Calculated properties

Within r2SCAN+rVV10, a surface Ga atom (bonded to 3 N; 0.5 Å below the surface's top heavy atom; one of 3 alike) of GaN(0001), with H on three in four of the top Ga atoms (remark: the slab has an unscreened polarization field) is found to have a bonded Ga–N distance of 1.88 Å.